Simulation summary

Calculations on intergranular diffusion of Ta along the Σ5 (210)[001] symmetrical tilt boundary in fcc Ir with r2SCAN (remark: this method missed its lab check) yield a segregation energy from its most stable site in bulk Ir (negative if bound) of -0.17 eV. With PBEsol, we obtain for W diffusion along the coincidence interface of Ir(111) with Ti-terminated TiN(111) (matched at 16:13 surface cells, rotated by 13.9°, TiN strained by 0.8% and 0.8%) (remark: the same calculation in r2SCAN missed its lab check; an idealized interface; metastable, as the host can rebuild around the defect) a segregation energy from its most stable site in bulk Ir (negative if bound) of 0.18 eV. Calculations on Ag diffusion along the coincidence interface between Ir (111) and the O-terminated (0001) face of α-quartz SiO2 (periodic interface cell with 13:4 surface cells, 13.9° between the lattices, SiO2 strain -0.4% × -0.4%) with PBEsol (remark: the same calculation in r2SCAN missed its lab check; an idealized interface) yield a segregation energy from its most stable site in bulk Ir (negative if bound) of -1.64 eV. With r2SCAN, we obtain for interfacial diffusion of H at the Ir(111)/TaN(0001) coincidence interface with Ta-terminated WC-type TaN (periodic interface cell with 16:13 surface cells, 13.9° between the lattices, TaN strain 2.7% × 2.7%) (remark: this method missed its lab check; an idealized interface) a segregation energy from its most stable site in bulk Ir (negative if bound) of -1.33 eV.